[r²SCAN] CaCu3Rh4O12 (space group Im-3): main component Vzz of the EFG tensor at Ca = 0.00 ×10²¹ V/m², main component Vzz of the EFG tensor at Cu = -9.11 ×10²¹ V/m², ηQ(Cu) = 0.29, unsigned quadrupole coupling constant (QCC) of Cu = 48.4 MHz, maximum copper nuclear quadrupole resonance (NQR) frequency = 24.6 MHz, main component Vzz of the EFG tensor at Rh = -2.50 ×10²¹ V/m²
[r2SCAN+rVV10] UGeTe₄ (space group Cmc2₁, #36): main component Vzz of the EFG tensor at Ge = -7.86 ×10²¹ V/m², ηQ(Ge) = 0.20, unsigned quadrupole coupling constant (QCC) of Ge = 37.3 MHz, maximum germanium nuclear quadrupole resonance (NQR) frequency = 6.19 MHz
[r²SCAN] GdAg₂ (space group I4/mmm, #139): main component Vzz of the EFG tensor at Gd = 0.22 ×10²¹ V/m², ηQ(Gd) = 0.30, unsigned quadrupole coupling constant (QCC) of Gd = 6.67 MHz, maximum gadolinium nuclear quadrupole resonance (NQR) frequency = 3.39 MHz, main component Vzz of the EFG tensor at Ag = -1.56 ×10²¹ V/m², ηQ(Ag) = 0.17
[r²SCAN] CaGaAlS₄ (space group Cmcm, #63): main component Vzz of the EFG tensor at Ca = -1.65 ×10²¹ V/m², ηQ(Ca) = 0.99, unsigned quadrupole coupling constant (QCC) of Ca = 1.62 MHz, maximum calcium nuclear quadrupole resonance (NQR) frequency = 0.311 MHz, main component Vzz of the EFG tensor at Ga = 3.20 ×10²¹ V/m², ηQ(Ga) = 0.86
[r²SCAN] alpha-Zn2V2O7 (space group C2/c): main component Vzz of the EFG tensor at Zn = 2.95 ×10²¹ V/m², ηQ(Zn) = 0.99, unsigned quadrupole coupling constant (QCC) of Zn = 8.71 MHz, maximum zinc nuclear quadrupole resonance (NQR) frequency = 2.31 MHz, main component Vzz of the EFG tensor at V = 3.19 ×10²¹ V/m², ηQ(V) = 0.47
[r²SCAN] ZnNiOS (space group P6₃mc, #186): main component Vzz of the EFG tensor at S = 3.75 ×10²¹ V/m², ηQ(S) = 0.07, unsigned quadrupole coupling constant (QCC) of S = 6.29 MHz, maximum sulfur nuclear quadrupole resonance (NQR) frequency = 3.15 MHz
[r²SCAN] Y2Sc2C (space group P-3m1): main component Vzz of the EFG tensor at Y = -6.26 ×10²¹ V/m², ηQ(Y) = 0.00, main component Vzz of the EFG tensor at Sc = 0.60 ×10²¹ V/m², ηQ(Sc) = 0.00, unsigned quadrupole coupling constant (QCC) of Sc = 3.20 MHz, maximum scandium nuclear quadrupole resonance (NQR) frequency = 0.687 MHz
[r²SCAN] HfCu₄Ag (space group F4̄3m, #216): main component Vzz of the EFG tensor at Hf = 0.00 ×10²¹ V/m², main component Vzz of the EFG tensor at Cu = -5.38 ×10²¹ V/m², ηQ(Cu) = 0.00, unsigned quadrupole coupling constant (QCC) of Cu = 28.6 MHz, maximum copper nuclear quadrupole resonance (NQR) frequency = 14.3 MHz, main component Vzz of the EFG tensor at Ag = 0.00 ×10²¹ V/m²